Simulation summary

We ran r²SCAN on NV3Zr3 (Fd-3m, #227) and found that its log moment slope with log volume is 6.11 and its hydrostatic bulk modulus is 132 GPa.
We ran r²SCAN on AlCoFe2 (F-43m, #216) and found that its log moment slope with log volume is 0.89 and its hydrostatic bulk modulus is 165 GPa.
We ran r2SCAN+rVV10 on Ca5Bi3 (P63/mcm) and found that its log moment slope with log volume is -0.23 and its hydrostatic bulk modulus is 35.4 GPa.
We ran r²SCAN on Al2Fe3W (P4/mmm, #123) and found that its log moment slope with log volume is 1.68 and its hydrostatic bulk modulus is 151 GPa.
We ran r²SCAN on FeRh4V4 (I4/mmm, #139) and found that its log moment slope with log volume is 2.18 and its hydrostatic bulk modulus is 223 GPa.
When CoPd4Ti5 (Pmm2, #25) is calculated with r²SCAN, the log moment slope with log volume is 1.28 and the hydrostatic bulk modulus is 154 GPa.
When AgPdPt2 (R-3m, #166) is calculated with r²SCAN, the log moment slope with log volume is 0.42 and the hydrostatic bulk modulus is 199 GPa.
When MgSc5Zr4 (P4/mmm, #123) is calculated with r²SCAN, the log moment slope with log volume is 6.73 and the hydrostatic bulk modulus is 64.1 GPa.